O vacancy in the interface region of SiO2 on Si(001), model 3, 0.9 Å into the Si from interface 1, total charge 0, reaction: among the atoms of Si-Si + NH3, a step that breaks N-H and forms Si-H; HSE06 hybrid DFT (remark: one path at one site in one model; not checked against measurements); energy of the initial state relative to the neutral site alone and NH3 in the gas -0.13 eV; energy of the final state relative to the neutral site alone and NH3 in the gas -0.46 eV